Calculations on the aqueous cleavage of the Si-O bond of Si(OH)2F-OSi(OH)3 (a cluster model of SiO2) by H2O2 (keeping its O-O bond) (3 further explicit waters, etchant at 1 mol/L, associative path) with r2SCAN-D4/SMD//B3LYP-D4 (remark: this method missed its lab check) yield an overall free-energy barrier ΔG‡ (25 °C, largest climb from the reactants or any earlier minimum) of 69.8 kJ mol⁻¹ and a base-10 logarithm of the per-bond Eyring rate in s⁻¹ at 25 °C and an etchant concentration of 1 mol L⁻¹ of 0.6.

Calculations on the aqueous cleavage of the Si-Ge bond of Si(GeH3)F2-GeH3 (a cluster model of SiGe) by HF2⁻ (3 further explicit waters, etchant at 1 mol/L, associative path) with PBE0-D3(BJ)/SMD//B3LYP-D4 (remark: this method missed its lab check; B3LYP-D4 and ωB97M-V disagree, so the saddle may be misplaced; ωB97M-V's barriers for Ge and SiGe are far above those from measured etch rates) yield an overall free-energy barrier ΔG‡ (25 °C, largest climb from the reactants or any earlier minimum) of 45.9 kJ mol⁻¹ and a base-10 logarithm of the per-bond Eyring rate in s⁻¹ at 25 °C and an etchant concentration of 1 mol L⁻¹ of 4.7.

Calculations on the aqueous cleavage of the Ga-P bond of Ga(OH)2(H2O)-PH2 (a cluster model of GaP) by OH⁻ (no further explicit waters, etchant at 1 mol/L, hydrolysis) with ωB97M-V/C-PCM//B3LYP-D4 (remark: this method missed its lab check; the metal has fewer neighbors than in many solids, so may react far more easily than its film; the metal may hold too few waters; with so few waters the separated reactants lie too high, so the etchant seems too reactive; ωB97M-V's barriers on metals are below measured ones) yield an overall free-energy barrier ΔG‡ (25 °C, largest climb from the reactants or any earlier minimum) of 98.3 kJ mol⁻¹ and a base-10 logarithm of the per-bond Eyring rate in s⁻¹ at 25 °C and an etchant concentration of 1 mol L⁻¹ of -4.4.

With ωB97M-V/SMD//B3LYP-D4, we obtain for Zr–N bond cleavage in ZrF3-NHZr(OH)3 (a cluster model of an oxidized zirconium nitride surface) by OH⁻ in aqueous solution (microsolvated by 3 additional H2O, c(etchant) = 1 mol/L, bond hydrolysis) (remark: this method missed its lab check; the metal has fewer neighbors than in many solids, so may react far more easily than its film; the metal may hold too few waters; ωB97M-V's barriers on metals are below measured ones; forms with a further bridge, which can be much lower, were left out) an overall free-energy barrier ΔG‡ (25 °C, largest climb from the reactants or any earlier minimum) of 44.2 kJ mol⁻¹ and a base-10 logarithm of the per-bond Eyring rate in s⁻¹ at 25 °C and an etchant concentration of 1 mol L⁻¹ of 5.0.

Calculations on Si–O bond cleavage in the silicon oxynitride cluster model Si(NHSiH3)2(OH)-OSiH3 by H3PO4 in aqueous solution (1 M etchant, 3 more waters treated explicitly, associative channel, distinct from the lowest-lying path found) with ωB97M-V/C-PCM//B3LYP-D4 (remark: this method missed its lab check) yield an overall free-energy barrier ΔG‡ (25 °C, largest climb from the reactants or any earlier minimum) of 70.8 kJ mol⁻¹.

Calculations on the wet-etch reaction in which HF in water breaks the Si-Si bond of silicon modeled as a Si(SiH3)2(OH)-SiH3 cluster (no further explicit waters, etchant at 1 mol/L, direct path with no adduct) with LC-ωPBE-D3(BJ)/SMD//B3LYP-D4 (remark: this method missed its lab check) yield an overall free-energy barrier ΔG‡ (25 °C, largest climb from the reactants or any earlier minimum) of 165.7 kJ mol⁻¹ and a base-10 logarithm of the per-bond Eyring rate in s⁻¹ at 25 °C and an etchant concentration of 1 mol L⁻¹ of -16.2.

Calculations on the aqueous cleavage of the Si-Ge bond of SiH(GeH3)(SiH3)-GeH3 (a cluster model of SiGe) by HF2⁻ (3 further explicit waters, etchant at 1 mol/L, an alternative to the lowest path found, associative path) with PBE0-D3(BJ)/SMD//B3LYP-D4 (remark: this method missed its lab check; ωB97M-V's barriers for Ge and SiGe are far above those from measured etch rates) yield an overall free-energy barrier ΔG‡ (25 °C, largest climb from the reactants or any earlier minimum) of 122.0 kJ mol⁻¹.

With PBE0-D3(BJ)/SMD//B3LYP-D4, we obtain for the aqueous cleavage of the Si-H bond of SiH2(SiH3)-H (a cluster model of silicon) by water (3 further explicit waters, in pure water, an alternative to the lowest path found, associative path) (remark: this method missed its lab check) an overall free-energy barrier ΔG‡ (25 °C, largest climb from the reactants or any earlier minimum) of 121.0 kJ mol⁻¹.